Computed values

formula & space group & case & theory & result \\
\hline
zinc iron oxide (ZnFeO2) & #43 & - & r²SCAN+U & calculated energy gap 0.3 eV \\
P2S6Zr & #84 & - & G0W0 from r²SCAN & calculated minimum direct gap minus fundamental gap from G0W0, excluding exciton binding 0.35 eV \\
magnesium chromium sulfide (MgCr3S4) & #15 & element: Cr & r²SCAN+U+V (U and V by linear response) & r2SCAN+U+V band gap 2.55 eV \\
ScBeP & P63/mmc & - & r²SCAN & volumetric mass density 3.43 g cm⁻³; decomposition energy ΔEd (compound minus competing phases) 115 meV atom⁻¹; crystal binding energy relative to isolated atoms 4.75 eV atom⁻¹; D(EF) 0.20 per eV per atom \\
lead beryllium fluoride (PbBeF6) & #2 & - & r²SCAN & magnetic moment 0.0 Bohr magnetons per atom \\
WTcSi & Pnma & - & r²SCAN & bulk elastic modulus 279 GPa \\
magnesium vanadium molybdenum nitride (MgVMo3N6) & #182 & (11-24)-oriented surface & PBEsol & surface formation energy 2.3 J/m2 \\
MnInAl2 intermetallic & #136 & - & r²SCAN & average volume per atom 18 Å3/atom \\